Within a mean-field microkinetic model on optB88-vdW//rev-vdW-DF2 (worse than guessing on published processes), thermal ALD of Rh on Rh(111) using (EtCp)Rh(CO)2 followed by H2O2 (doses: 10 Pa for 2 s then 100 Pa for 10 s, with 5 s purges) (remark: this model missed its lab check; the model has no sink for the precursor's carbon, so any that stays limits growth; self-limited growth, with solid C favoured) is found to have a net Rh loading per cycle at T = 200 °C of 4.2 atoms/nm².
Within a mean-field microkinetic model on rev-vdW-DF2 (worse than guessing on published processes), an ABC-type thermal ALD process (A = RhH(PF3)4, B = SiH4, C = H2) for RhSi on Si-terminated RhSi(011) in the MnP structure (lattice constants b < a < c) (doses: 10 Pa for 2 s then 100 Pa for 10 s then 100 Pa for 10 s, with 5 s purges) (remark: this model missed its lab check; growth from the precursor alone may be false; some by-products' volatility is assumed; no growth of RhSi, with solid SiP favoured; that may be false, as this functional puts deposition too far uphill; not yet steady) is found to have a net Rh loading per cycle at T = 200 °C of 0.038 atoms/nm², a net Si loading per cycle at T = 200 °C of 0.050 atoms/nm², a net Rh loading per cycle at T = 300 °C of 0.078 atoms/nm² and a net Si loading per cycle at T = 300 °C of 0.10 atoms/nm².